{"formula": "gas-phase reaction MnI → Mn + I", "xc": "PBE0-D3(BJ)", "initial-state Mn-I bond length for the ligand that is lost [Å]": 2.593, "sum of Wiberg-Mayer bond orders to the leaving ligand": 0.60, "relaxed bond force constant k_relaxed for the bond that dissociates [N/m]": 124, "net Bader charge on the leaving group in the reactant [e]": -0.62, "vertical electronic dissociation energy (unrelaxed fragments) [kJ/mol]": 273}